Task: estimate the PBEsol+DMFT result for Rh3Li2 (R-3m) (on the lattice of Rh3Ni2).
Answer: largest long-lived d-shell local moment in the paramagnetic state 0.122 μB, largest instantaneous d-electron local moment 1.286 μB and QP mass enhancement 1.199

Task: estimate the DFT (PBEsol) result for Zr2NbB6 (R-3m) (on the lattice of NbW2B6).
Answer: density of states within about 0.2 eV of the Fermi energy 0.199 states/eV per atom

Task: estimate the rev-vdW-DF2 result for trigonal La2GeBr2 (P-3m1, no. 164).
Answer: E_form -1.68 eV atom⁻¹

Q: What does hybrid DFT (HSE06) give for orthorhombic Cd4Hg2SeSTe4 (C222, no. 21) (+0.5% (001) biaxial strain)?
A: The lattice parameter along the a axis is 6.430 Å, the unit cell dimension b is 19.14 Å, the c is 6.357 Å, the mass density is 6.251 g/cm^3, the ⟨dNN⟩ is 2.722 Å and the minimum first-shell distance around Se is 2.709 Å.